{"formula": "model 2 of an amorphous SiO2 film on amorphous InGaZnO4", "case": "In atom (bonded to 4 O at 2.10 to 2.12 Å and 1 N at 2.13 Å; bonded to the added N; 0.1 Å into the amorphous InGaZnO4 from the interface) at an O vacancy with added N (charge -1; 1.7 Å into the amorphous SiO2 from the interface) in a stack", "xc": "HSE06", "remark": "one small model of the interface", "net charge on In from ground-state IAO population analysis [e]": 1.21}